DFT results

compound & symmetry & system & experiment & theory & remark & result \\
\hline
Ca3W2N6 & I4/mmm & +2% biaxial strain in the (001) plane & - & PET-OMat-S (machine-learned potential) & - & strain-induced change in total energy 9.286 meV/atom; average of the two in-plane principal stresses (tension taken as positive) 6.179 GPa \\
Al$_8$Pt$_4$IrNi & P2/m & - & - & r²SCAN & - & average DOS within approximately ±0.4 eV of the Fermi level 0.238 states/eV per atom; Hill-averaged shear modulus G$_H$ 83.84 GPa; Young's modulus E in the Hill approximation 217.1 GPa; Hill-averaged Poisson ratio 0.295; longitudinal sound velocity v$_l$ (polycrystalline) 5.397 km/s; polycrystalline shear wave velocity 2.912 km/s \\
SnTiMg$_4$O$_8$ & P$\bar{1}$ & - & - & rigid-ion Morse (force field) & - & volume per atom 12 Å^3/atom \\
Pu2SOF2 & P-4m2 & - & - & PBEsol & - & formation energy per atom -2.8 eV atom⁻¹ \\
CdGdAsO & P4/nmm & biaxially strained by -2.4% in the (001) plane & - & PBEsol & - & maximum atom-resolved spin moment 6.763 Bohr magnetons; strain-induced change in total energy 12.29 meV/atom; average of the two in-plane principal stresses (tension taken as positive) -4.511 GPa \\
MoCrB$_4$ & P6/mmm & - & - & MS-PBEl & doubtful & formation energy per atom -0.3 eV atom⁻¹ \\
Mn3FePb2F12 & C2 & - & - & SevenNet-l3i5 (machine-learned potential) & - & softest optical mode frequency at q = 0 (negative if unstable) 28.80 cm-1 \\
ZrTeSe4 & C2/m & +3% biaxial strain in the (100) plane & - & r2SCAN+D3(BJ) & - & volume per atom 28 Å^3/atom \\
Ba2YInAg2S2Se4 & C2/m & +0.75% uniaxial strain along [100] & - & GLLB-SC & - & calculated direct band gap 1.595 eV \\
Ru$_6$AgPt & P2/m & lattice parameters set to CoAgRu$_6$ values & - & r²SCAN & - & average DOS within approximately ±0.2 eV of the Fermi level 0.872 states/eV per atom; Hill-averaged shear modulus G$_H$ 161.9 GPa; Young's modulus E in the Hill approximation 414.9 GPa; Hill-averaged Poisson ratio 0.281; longitudinal sound velocity v$_l$ (polycrystalline) 6.234 km/s; polycrystalline shear wave velocity 3.439 km/s \\
HfPdAgAl & P-42m & - & - & HSE06 & - & calculated band gap 0.0 eV \\
FeRhMnHf & P4/nmm & - & - & PBEsol+DMFT & - & long-time d-shell moment in the paramagnet (maximum over sites) 3.614 Bohr magnetons; largest equal-time local magnetic moment of any d shell 3.768 Bohr magnetons \\
Ir$_3$Ta & I4/mmm & - & Ir3Ta (Pm-3m): density 20.6 g/cm³ (approximate) & PBEsol & - & lattice constant a 3.886 Å; unit cell dimension c 15.56 Å; calculated density 21.41 g/cm³; mean nearest-neighbour (NN) spacing 2.736 Å \\
Ga$_3$LiCa & I$\bar{4}$m2 & uniaxially strained by -1.5% along [100] & - & r²SCAN & - & unit cell dimension c 11.03 Å; calculated density 4.431 g/cm³; mean nearest-neighbour (NN) spacing 2.662 Å; shortest Ga nearest-neighbour distance 2.484 Å; maximum first-shell Ga–neighbour separation r$_{max}$ 2.588 Å; mean strain normal to the load axis 0.325 % \\
In$_4$N$_3$P & Cc & - & - & GFN1-xTB (tight binding) & - & volume per atom 20 Å^3/atom \\
Fe5Pt3 & I-4m2 & - & - & PBEsol+DMFT & - & long-time d-shell moment in the paramagnet (maximum over sites) 2.431 Bohr magnetons; largest equal-time local magnetic moment of any d shell 2.713 Bohr magnetons \\
Mn$_4$TiSc & F$\bar{4}$3m & up-up-down-down spin configuration & - & LDA & - & net spin moment 0.0 μ_B/atom \\
SnAg$_2$Cl$_6$ & R$\bar{3}$ & biaxially strained by -3% in the (0001) plane & - & r2SCAN+D3(BJ) & - & calculated direct band gap 2.272 eV \\
SnPbMgS$_3$ & P3m1 & - & - & PBEsol & without LO-TO splitting & highest phonon wavenumber at q = 0 (without LO–TO splitting) 275 cm-1 \\
AlGaBSb$_3$ & Cm & - & - & r²SCAN & - & Hill-averaged shear modulus G$_H$ 43.40 GPa; Young's modulus E in the Hill approximation 106.7 GPa; Hill-averaged Poisson ratio 0.229; empirically estimated Vickers hardness 6.554 GPa; longitudinal sound velocity v$_l$ (polycrystalline) 4.876 km/s \\
Rb$_2$GeBr$_2$I$_2$ & I4/mmm & biaxially strained by +2% in the (001) plane & - & LDA & - & harmonic mean of the directional hole effective masses 0.161 m₀; strain-induced change in total energy 4.453 meV/atom; average of the two in-plane principal stresses (tension taken as positive) 0.995 GPa \\
anti-ThCr2Si2-type BiGd$_2$O$_2$ & - & biaxially strained by -1% in the (001) plane & - & HSE12s & - & volume per atom 21 Å^3/atom \\
Ni$_4$Co$_3$ & I4/mmm & uniaxially strained by +2.4% along [001] & - & MEAM (force field) & - & strain-induced change in total energy 3.295 meV/atom; uniaxial stress (tension positive) 4.029 GPa \\
ordered MgSe$_{0.2}$Te$_{0.8}$ & I$\bar{4}$ & - & - & PBEsol+D3 & - & formation energy per atom -0.9 eV atom⁻¹ \\